First-principles data

single Cl-for-O substitution in amorphous-phase InGaZnO₄, charge -1, as a chloride ion, with two electrons trapped near it, with Cl bonded to Zn at 2.46 Å, Ga at 2.51 Å, Zn at 2.58 Å
functional: r2SCAN
remark: a learned potential made the glass; in a larger cell the conduction band may take its electrons; the ion has left its site, so it's more like an interstitial near a neutral vacancy
ω_max of the defect (harmonic, host fixed): 254 1/cm
Bader charge on that Cl atom: -0.68 e